{"formula": "K3Y3MnS8", "sg": "R-3m", "xc": "r²SCAN+rVV10", "electron mass (in the ab plane) [m_e]": 1.0, "electron mass (along c) [m_e]": 3.0}